compound	space group	case	functional	remark	result
TiNiCuZn	P4mm	-	DFT-PBE	-	formation enthalpy -0.22 eV per atom
Ge2Si	P3m1	neutral Ge-on-Si antisite (site 1 of 2), 24-atom cell, Ge-rich	DFT-PBE	doubtful	defect formation enthalpy ΔHf 0.05 eV